Computed values

* ScAsO₃ (R3m): hybrid DFT (HSE06) optical permittivity ε_opt 3.52, refraction index 1.88, birefringence magnitude 0.108, sub-bandgap reflectance 0.093, electronic contribution to the polarizability 7.91 Å³ per formula unit
* CsYbCoS3 (Cmcm), at 300 K: r²SCAN+rVV10 phonon thermal conductivity in the a direction inside one 100 nm grain 3.2 W/m·K, b-axis κph within one 100 nm crystallite 0.64 W/m·K, lattice thermal conductivity κL of an individual 100 nm crystallite along the c axis 1.5 W/m·K
* YSeO₃F (P2₁/c): DFT (r2SCAN) Fröhlich coupling constant α for electrons 4.18, polaronic binding energy of a conduction electron 245 meV, conduction-band polaron mass 5.2 m0, Frohlich coupling strength for holes 6.17, mean LO phonon frequency ωLO 55 meV
* Sr3Cr2O6 (I4/mmm): r²SCAN+U (remark: without LO-TO splitting) top zone-centre optical mode 685 cm-1
* CuZnGaSe3 (Cm), at 300 K: DFT (r2SCAN) 3rd-order/2nd-order force ratio in percent for thermal displacements with classical statistics 21, four-phonon share of heat-carrying phonon scattering in per cent 13, coherence contribution to lattice thermal conductivity in percent 1
* Mg₂Te₃O₈ (C2/c): DFT (r2SCAN) Fröhlich coupling constant α for electrons 4.59, polaronic binding energy of a conduction electron 287 meV, conduction-band polaron mass 8.2 m0, Frohlich coupling strength for holes 4.15, Eb (hole polaron) 254 meV, mean LO phonon frequency ωLO 58 meV
* TaSr₂N₃ (Cmc2₁): DFT (r2SCAN) single-crystal elastic constant C11 140 GPa, single-crystal elastic constant C12 84.3 GPa, single-crystal elastic constant C13 63.8 GPa, single-crystal elastic constant C22 147 GPa, single-crystal elastic constant C23 74.3 GPa, single-crystal elastic constant C33 105 GPa
* Ba2Nb6O15(TeO3)2 (C2/m), electrons: r²SCAN + SOC S (900 K, doping 1e+18 cm⁻³) -771 μV/K, S (900 K, doping 1e+19 cm⁻³) -573 μV/K, S (900 K, doping 1e+20 cm⁻³) -375 μV/K, S (900 K, doping 1e+21 cm⁻³) -177 μV/K